Simulation summary

r2SCAN run on oxygen vacancy with 2 incorporated fluorine atoms near the interface of amorphous SiO₂ on amorphous InGaZnO₄, 1.3 Å deep in a-InGaZnO₄, measured from interface 1 (remark: one site in one model; shallow levels aren't counted) finished: stable defect charge from VBM to CBM of amorphous InGaZnO₄ = 0.00 e
HSE06 (partly with r2SCAN force constants) + T-matrix and Boltzmann transport run on periclase (MgO), nickel substitutional on magnesium, charge state +2, free-carrier scattering neglected, defect concentration 1 × 10²⁰ cm⁻³, T = 300 K, RTA (remark: the same calculation in r2SCAN missed its lab check on dopants that give free carriers; the defect's scattering is probably a little low) finished: upper cutoff frequency for 50% of the cumulative phonon thermal conductivity = 5.6 THz, MFP at the 50% point of the phonon thermal conductivity accumulation function = 36 nm
RPBE//r2SCAN+rVV10 run on H-terminated Si₀.₅Ge₀.₅(001)-(2×1), pseudomorphically strained to Si (−2.0%), reaction BH3(g) + H* → BH2* + H2(g) (exchange with a surface group; the two bonds swap partners) at a surface Si atom, A = 2.36 nm² per surface cell (remark: not checked against measurements; one random arrangement of the alloy; other bonds change too) finished: ΔE_rxn from the separated reactants to the separated products = 0.08 eV, pre-desorption reaction energy, from separated reactants to adsorbed products = 0.18 eV, E_des (product) = -0.10 eV
HSE06-D3(BJ)//r2SCAN+rVV10 run on adsorbate-free Si(001)-(2×1), reaction SiCl2(g) → SiCl2* (addition to dangling bonds; the Si atom bridges the two sites) at the two atoms of one dimer (bare Si and bare Si), A = 2.36 nm² per surface cell (remark: not checked against measurements) finished: reaction energy ΔE, separated reactants → product = -2.68 eV
r2SCAN+rVV10 on rescaled rev-vdW-DF2 geometries run on S in place of one W atom 1.2 Å below the Si-terminated tetragonal WSi2(112) surface, S relaxes off the site (remark: the same calculation in rev-vdW-DF2 missed its lab check on pure metals; metastable, as the impurity lies over 1 eV lower away from the site) finished: incorporation energy of S in place of W (vs. gaseous H₂S less H₂ for S, crystalline W for the removed atom) = 2.60 eV, ΔE_seg (this site minus the equivalent site at 5.1 Å depth) = -2.14 eV
ωB97M-V//ωB97X-D3(BJ) run on gas-phase dissociative ionization e⁻ + SiMe2(OSiMe3)2 → (CH3)3SiOSi(CH3)OSi(CH3)3⁺ + CH3 + 2 e⁻, parent molecule: octamethyltrisiloxane (remark: not checked against measurements) finished: 0 K thermochemical threshold energy = 9.53 eV
r2SCAN run on amorphous InGaZnO_x (In/Ga/Zn molar ratio 5/1/3), Ga atom (bonded to 5 O; 2.99 Å from the defect) at interstitial H (charge +1; as a hydroxyl; nearest metals Zn at 2.6 Å, In at 2.8 Å, Zn at 2.8 Å, In at 2.9 Å and Ga at 3.0 Å) (remark: not checked against measurements; a learned potential made the glass; includes a lasting rearrangement of the glass; without the cell's charged background, about 0.2 eV higher per unit of positive charge; with the core hole its sign may differ) finished: initial-state chemical shift of the Ga 1s binding energy from its mean in the defect-free film = 0.09 eV, initial-state ΔBE(Ga 1s) vs. the same atom without the defect = -0.15 eV
HISS + one-dimensional multiphonon theory with HSE06 coupling run on diamond-cubic Ge (Fd-3m), Mn on Ge's site, net spin 4 μB at charge -1 and 5 μB at charge -2 (remark: from an extrapolated curve; other routes probably dominate; such values missed their lab check badly, and real capture can be far faster) finished: direct non-radiative multiphonon capture cross-section for holes at 300 K, defect initially in charge state -2 = 1.1e-21 cm²
RPBE//r2SCAN+rVV10 run on β-phase ZrF₄(1̄11), reaction Zr* + 4 F* + 2 Sn(acac)2(g) → Zr vacancy + ZrF2(acac)2(g) + 2 SnF(acac)(g) at a top Zr atom (originally bonded to 6 F), surface area of 1.80 nm² per cell (remark: r2SCAN+rVV10 missed its lab check on which materials etch) finished: energy change of the overall reaction per etched atom = -0.30 eV
optB88-vdW//rev-vdW-DF2 run on RuH(PF₃)₂/Ru(0001) adsorption system (remark: the same calculation in rev-vdW-DF2 missed its lab check; a bond is so stretched that an adsorbate may be little more than its pieces; a ligand is bound by another atom than usual; some starts fell apart, so it may be short-lived) finished: E_f (vs. Ru(s), HF(g), PH₃(g), H₂(g)) = -5.29 eV
HISS run on CuAu-I ordered InGaAs2 (P-4m2), vacancy of Ga, net spin 1 μB at charge -2 and 0 μB at charge -3 (remark: this method missed its lab check) finished: trap level E_t − E_v (−2/−3) = 0.77 eV, trap depth E_c − E_t (−2/−3) = 0.18 eV
scalar-relativistic MP2 run on free pair of neutral ruthenium and lead atoms, lowest-energy state found, with respect to the isolated atoms (remark: not checked against measurements; lacks spin-orbit coupling, which matters here) finished: interatomic potential at 1.1 Å = 194.1 eV, interatomic potential at 1.2 Å = 126.4 eV, interatomic potential at 1.3 Å = 81.82 eV, interatomic potential at 1.4 Å = 52.03 eV, interatomic potential at 1.6 Å = 20.77 eV, interatomic potential at 2.4 Å = -1.553 eV